Calculated properties

HISS run on 4H-SiC, P incorporated on the C sublattice complexed with a missing Si atom, h site of Si, k site of C, net magnetization 0 μB in the -1 charge state and 1 μB in the -2 charge state, -2 charge state in a metastable structure (remark: the same atoms are lower as another defect; a lower electronic state was found; such values missed their lab check) finished: Eem^vert (e⁻ capture, initial q = -1) = 0.16 eV, Franck-Condon photoionization energy for electron release from charge -2 = 2.06 eV, vertical transition energy for radiative hole capture, initial charge state -2 = 1.62 eV, vertical absorption energy for exciting a valence band electron to the defect at charge -1 = 3.52 eV
rev-vdW-DF2 run on N2 adsorbed on bare TiN(100), coverage 0.86 per nm², intact (remark: the same calculation in r2SCAN+rVV10 missed its lab check; the program warned about an electronic state) finished: electronic adsorption energy ΔE_ads, exothermic negative = -0.47 eV
transition-state theory on r2SCAN-D4//PBE0-D3(BJ) run on the gas-phase reaction La(iPr-amd)3 + H2O → La(OH)(iPr-amd)2 + HiPr-amd, iPr-amd: N,N'-diisopropylacetamidinato (remark: not checked against measurements; the saddle lies below the separated products; the reactants first form a complex; the barrier from the reactants' complex may be much higher) finished: log10(k′/s⁻¹), with k′ the pseudo-first-order rate constant at 100 Pa co-reactant and 400 °C = 6.9
r2SCAN with HSE06 band edges run on α-Si3N4, Be incorporated on the Si sublattice, 6c site, 4 nitrogen neighbours, average distance 1.73 Å, chemical potentials fixed at the pure-element values (remark: not checked against measurements) finished: energy of defect formation with the Fermi level at the gap centre = 0.79 eV, ground-state defect charge for EF − EV = Eg/2 = -2 e
LAK on r2SCAN geometries run on amorphous indium gallium zinc oxide with an atomic ratio of In:Ga:Zn = 4:1:1, In atom (bonded to 6 O; to 5 O without the defect; 3.91 Å from the defect) at interstitial H (charge -1; as H on metal; nearest metals In at 1.8 Å, In at 2.0 Å, In at 2.4 Å, In at 3.2 Å and In at 3.6 Å) (remark: such values missed their lab check, which had only other elements; a learned potential made the glass; the structure isn't a minimum in HSE06; usually not the lowest form at this charge; includes a lasting rearrangement of the glass) finished: C_Q(¹¹⁵In) = -205 MHz
r2SCAN ΔSCF on r2SCAN+rVV10 geometries run on bare Ge(100) slab with p(2×2) dimer buckling, Cl atom (in ClMoO2; bonded to Mo) of the adsorbed product of the step MoO2Cl2 → MoO2Cl* + Cl*, θ = 0.78 nm⁻² (remark: not checked against measurements; the product may have lower forms) finished: initial-state contribution to the Cl 2p3/2 core-level shift relative to Cl bonded to Mo in gas-phase MoO2Cl2 = -0.82 eV
LDA on r2SCAN+rVV10 geometries run on a free-standing (001) film of 6 cation layers cut from tetragonal (P42/nmc) Hf0.5Zr0.5O2, indexed on a 3.6 × 3.6 × 5.2 Å cell, Hf and Zr in alternate planes, with 1 HF taken up on each face per 26 Å² cell (remark: not checked against measurements; the film left that phase as it relaxed, and what it became depends on the search) finished: slab energy in excess of the bulk crystal and free HF at 0 K, divided by the total area of both surfaces = -0.066 J/m2, energy with respect to the bulk monoclinic (P21/c) phase and isolated HF at 0 K = 66.9 meV per cation, mean HF uptake energy per molecule, relative to the adsorbate-free film (negative if downhill) = -2.832 eV
LAK on r2SCAN geometries run on amorphous InGaZnO4 of low density (5.53 g/cm³), Ga atom (bonded to 4 O; 3.09 Å from the defect) at an O vacancy holding one H (charge -1; as H on metal; the missing O was bonded to 2 In, 1 Ga and 1 Zn; nearest metals Zn at 1.6 Å, In at 2.0 Å, In at 2.7 Å, Ga at 3.3 Å and Zn at 3.4 Å) (remark: such values missed their lab check; a learned potential made the glass; metals trap two of the electrons, and in HSE06 such forms are almost never as stable as charge +1; includes a lasting rearrangement of the glass) finished: ⁷¹Ga quadrupolar coupling constant C_Q = 18.2 MHz
LAK on r2SCAN geometries run on amorphous Ga-Zn oxide (Ga:Zn = 1:5), Zn atom (bonded to 3 O; 3.73 Å from the defect) at an O vacancy (charge 0; the missing O was bonded to 4 Zn; nearest metals Zn at 1.4 Å, Zn at 1.9 Å, Zn at 1.9 Å, Ga at 3.3 Å and Zn at 3.5 Å) (remark: such values missed their lab check; a learned potential made the glass; the sign means little, as η is near 1) finished: ⁶⁷Zn quadrupolar coupling constant C_Q = -45.7 MHz
LDA on r2SCAN+rVV10 geometries run on Hf_Al substitutional defect at the 180° DW on (21-30) in wz-AlN, -2% biaxial basal-plane strain, IDB* whose step shifts kinks spaced 2½ cells apart, defect in charge state +1, 81 Å² of boundary per defect (remark: not checked against measurements) finished: energy barrier for moving the defect-free domain wall over the same wall area = 1.209 eV
DFT-r2SCAN run on oxygen vacancy (V_O) in amorphous indium gallium zinc oxide with In:Ga:Zn = 3:1:1 (remark: a learned potential made the glass; not checked against measurements) finished: σ over sites of the lowest single-hop barrier for vacancy migration, charge +2 = 0.29 eV
DFT-r2SCAN run on wurtzite GaN with Gd on 33.3% of the cation sites, (0001) film at 0% biaxial strain, one quasi-random Ga32Gd16N48 cell, single domain (remark: not checked against measurements) finished: C11 = 224 GPa, C12 = 119 GPa, C13 = 113 GPa, C33 = 222 GPa, C44 = 57 GPa
r2SCAN+rVV10 run on single Cl2 molecule on freestanding graphene with a pore formed by removing one six-carbon ring and substituting N for the 6 edge atoms (remark: r2SCAN+rVV10 missed its lab check on the few such cases measured) finished: permeation transition-state energy relative to the gas phase = 0.78 eV, E_ads (physisorption, negative = bound) = -0.400 eV, intrapore well energy relative to the isolated guest = 0.237 eV, permeation barrier from the physisorbed state = 1.18 eV, energy barrier from the in-pore well to the highest point of the permeation path = 0.54 eV
rev-vdW-DF2 on r2SCAN+rVV10 geometries run on borophosphosilicate glass with three B and two P to 14 Si (modelled as Si28B6P4O75), one He atom, at one cell's bottleneck, in a ring of 5 Si, 1 B, 1 P and 7 O atoms, centred 2.16 Å from the nearest atom of the undisturbed glass, closest contact He to O 2.31 Å (remark: not checked against measurements; the glass is a bond-switching model) finished: permeation activation energy EP (maximum along the most favorable pathway through the glass, measured from the free gas) = 0.21 eV, diffusion barrier (highest point on the lowest-barrier path through the glass, relative to the lowest-energy site) = 0.26 eV
transition-state theory on rev-vdW-DF2//r2SCAN+rVV10 run on bare W(110) surface, reaction HfCl4 → HfCl3* + Cl* at a full inhibitor layer of diethyl sulfide (bound by Et2S → C2H5S* + C2H5*; 2.7 per nm²), less one molecule per cell,, surface cell area 1.48 nm², p = 10 Pa (remark: not checked against measurements; the product can fall back, so it assumes a further step that takes 1 s; with estimated vibrations) finished: log10 of the net rate per site in s⁻¹ at 150 °C, ignoring competing reactions = -3.0, log10 of the net rate per site in s⁻¹ at 250 °C, ignoring competing reactions = -2.4, log10 of the net rate per site in s⁻¹ at 350 °C, ignoring competing reactions = -1.9
transition-state theory on r2SCAN+rVV10 (no better than guessing on published processes) run on clean C54-type TiSi2(001) in comparison with amorphous SiO2 at a surface OH concentration of 4.1 per nm², initial uptake of HfCl4 after the inhibitor acetylacetone (enol) (100 Pa; a layer with a one-molecule gap in each cell wherever it stays), P_prec = 10 Pa (remark: this method missed its lab check on sticking probabilities; first steps on ideal surfaces, not a film's selectivity; one patch of a glass that a learned potential made; the slab has a lower form; this approach missed its lab check on selectivity; uptake on TiSi2(001) may be too high) finished: log₁₀ of the uptake-rate ratio of TiSi2(001) to SiO2 at 150 °C = 0.0, log₁₀ of the uptake-rate ratio of TiSi2(001) to SiO2 at 250 °C = 0.0, log₁₀ of the uptake-rate ratio of TiSi2(001) to SiO2 at 350 °C = 0.0
transition-state theory on RPBE//r2SCAN+rVV10 run on clean Si(001)-(2×1) with one subsurface Sn atom just below the reaction site, reaction GeH4(g) → GeH3* + H* (dissociative adsorption) at the two atoms of one dimer (bare Si and bare Si), in-plane supercell area 2.36 nm² (remark: r2SCAN+rVV10 missed its lab check on barriers) finished: log10 r (r in s⁻¹ per free site), from the gas phase at 1 Torr and 400 °C = -0.3, log10 r (r in s⁻¹ per free site), from the gas phase at 1 Torr and 600 °C = 0.5, log10 r (r in s⁻¹ per free site), from the gas phase at 1 Torr and 800 °C = 1.0, log10 r (r in s⁻¹ per free site), from the gas phase at 1 Torr and 1000 °C = 1.4
PBEsol + Boltzmann transport run on Pnma Ru2Si(010) with a flat, clean surface, (1×1) surface cell (remark: the same calculation in r2SCAN missed its lab check on pure metals) finished: complement of the specularity parameter, 1 - p (0 for specular scattering) = 0.502, direction-averaged (ρ − ρ_bulk)·d per surface of a thick film = 18.09 μΩ cm nm, (ρ − ρ_bulk)·d per surface of a thick film, current parallel to [100] = 14.32 μΩ cm nm, (ρ − ρ_bulk)·d per surface of a thick film, current parallel to [001] = 21.85 μΩ cm nm, 1 - p, unrelaxed (0 for a specular surface) = 0.512, resistivity increase due to surface scattering times film thickness, per surface, for thick films with specularity set to zero = 36.05 μΩ cm nm
LAK on r2SCAN geometries run on amorphous indium gallium zinc oxide with an atomic ratio of In:Ga:Zn = 10:1:1, Ga atom (bonded to 4 O; 3.70 Å from the defect) at interstitial H (charge -1; as H on metal; nearest metals In at 1.8 Å, In at 2.1 Å, In at 2.9 Å, In at 2.9 Å and In at 3.2 Å) (remark: such values missed their lab check; a learned potential made the glass; usually not the lowest form at this charge) finished: ⁷¹Ga quadrupolar coupling constant C_Q = -9.9 MHz
r2SCAN+rVV10 run on amorphous sp²-bonded BN, reaction B-N + H2 → B-H + H-N of one molecule with one B-N bond, at one 1.45 Å bond picked as typical, with the attacked B bonded to 3 N, and the leaving N to 3 B at angles of 116° and 130° to the bond (remark: barely checked against measurements; the glass is a bond-switching model; probably about 0.2 eV too low, to judge by coupled cluster on molecules; the attacked bond doesn't fully break) finished: saddle-point energy (isolated molecule + pristine glass taken as zero) = 1.94 eV, activation energy relative to the molecule's lowest-energy state next to the bond = 0.67 eV
ωB97X-D3(BJ) run on gaseous RhOBr⁻, quartet, anion of: bromooxorhodium finished: Hirshfeld charge of the rhodium atom = 0.06 e, Hirshfeld charge of the oxygen atom = -0.52 e, Hirshfeld charge of the bromine atom = -0.54 e, Hirshfeld spin population on the Rh atom = 2.09, Hirshfeld spin population on the O atom = 0.81, Hirshfeld spin population on the Br atom = 0.10
DFT-r2SCAN run on TiSi (space group Pnma), free-standing 0.75 nm thick (001) film, 12 atomic layers, both faces Si/Ti-terminated and cut 1.13 Å above the next Si/Ti layer, 300 K, current along [010] (remark: not checked against measurements; very sensitive to the Fermi level) finished: G_ball/W = 2.76 G₀/nm, ballistic electrical conductance divided by cross-section area = 0.285 ×10¹⁵ S/m², specific ballistic conductance (G/A) divided by its bulk value = 1.14, σ/σ_bulk in the constant relaxation time approximation with τ = τ_bulk = 0.703
DFT-r2SCAN run on Ti-doped Σ19(331)[1-10] symmetric tilt GB of fcc Cu, solute concentration at the boundary of 1 atom/1.11 nm² (remark: this method missed its lab check) finished: segregation energy at the most stable site, relative to a substitutional site in bulk Cu (negative = favorable segregation) = -0.36 eV
r2SCAN+SOC run on cubic MgCu4In (space group F-43m) (remark: not checked against measurements) finished: specific Sharvin conductance, (001) plane = 0.840 ×10¹⁵ S/m², specific Sharvin conductance, (110) plane = 0.885 ×10¹⁵ S/m², specific Sharvin conductance, (111) plane = 0.846 ×10¹⁵ S/m², ⟨G/A⟩ in the ballistic limit, averaged over all plane normals = 0.866 ×10¹⁵ S/m²